| formula | symmetry | system | functional | remark | separation of atomic planes 1 and 2 from the top after relaxation [Å] | separation of atomic planes 2 and 3 from the top after relaxation [Å] | separation of atomic planes 3 and 4 from the top after relaxation [Å] |
|---|---|---|---|---|---|---|---|
| Ir | Fm-3m, No. 225 | free-standing 3.08 nm thick (100) film, 16 atomic layers | r²SCAN | - | 1.818 | 1.946 | 1.929 |
| Ag | Fm-3m, No. 225 | free-standing 1.9 nm thick (111) film, 8 atomic layers | r²SCAN | - | 2.349 | 2.352 | 2.354 |
| MoSi2 | I4/mmm | free-standing 0.78 nm thick (001) film, 6 atomic layers, both faces Si-terminated and cut 1.29 Å above the next Mo layer, with 9.7 Cl atoms/nm² adsorbed in an ordered layer on the top face | r²SCAN | - | 1.299 | 1.279 | 1.276 |
| Ni1 Si2 | Fm-3m, No. 225 | free-standing 0.62 nm thick (111) film, 6 atomic layers, both faces Si-terminated and cut 0.78 Å above the next Ni layer, with 8 F atoms/nm² adsorbed in an ordered layer on the top face | r²SCAN | - | 0.937 | 0.607 | 1.666 |
| Ni1 Si1 | Pnma, No. 62 | free-standing 1.34 nm thick (010) film, 8 atomic layers | r²SCAN | - | 1.569 | 1.671 | 1.658 |
| Mo1 P1 | P-6m2, No. 187 | free-standing 0.84 nm thick (10-10) film, 6 atomic layers, unlike faces with the top one P-terminated, with 9.7 Cl atoms/nm² adsorbed in an ordered layer on the top face | r²SCAN | - | 1.053 | 1.861 | 0.955 |
| Mo | Im-3m, No. 229 | free-standing 0.73 nm thick (111) film, 8 atomic layers, with 5.8 F atoms/nm² adsorbed in an ordered layer on the top face | r²SCAN | - | 0.737 | 0.907 | 0.856 |
| TaN | P-6m2 | free-standing 1.88 nm thick (0001) film, 13 atomic layers, both faces Ta-terminated | r²SCAN | magnetic here, unlike the bulk, perhaps spuriously | 1.469 | 1.416 | 1.451 |
| Al3 Sc1 | Pm-3m, No. 221 | free-standing 3.07 nm thick (111) film, 13 atomic layers, with 3.5 N atoms/nm² adsorbed in an ordered layer on the top face | r²SCAN | - | 2.543 | 2.381 | 2.367 |
| Rh | Fm-3m, No. 225 | free-standing 1.21 nm thick (110) film, 9 atomic layers | r²SCAN | magnetic here, unlike the bulk, perhaps spuriously | 1.212 | 1.371 | 1.367 |
| Al1 Ru1 | Pm-3m, No. 221 | free-standing 1.9 nm thick (110) film, 9 atomic layers, with 7.9 H atoms/nm² adsorbed in an ordered layer on the top face | r²SCAN | - | 2.117 | 2.101 | 2.110 |
| Co1 Si2 | Fm-3m, No. 225 | free-standing 0.75 nm thick (110) film, 4 atomic layers, with 5 O atoms/nm² adsorbed in an ordered layer on the top face | r²SCAN | - | 1.854 | 1.896 | 1.831 |